Calculated properties

Compound	System	Theory	Remark	Electromechanical coupling factor kt² [%]
wurtzite GaN with Sr on 8.33% of the cation sites and Zr on 8.33% of the cation sites	stress-free, one quasi-random Ga40Sr4Zr4N48 cell	DFT (PBEsol)	not checked against measurements	2.4
Zr-doped wurtzite ZnO with Zr on 4.17% of cation sites and charge-compensating vacancies on 4.17% of cation sites	σ = 0, single SQS configuration, Zn44Zr2O48	r2SCAN+rVV10	not checked against measurements	9.1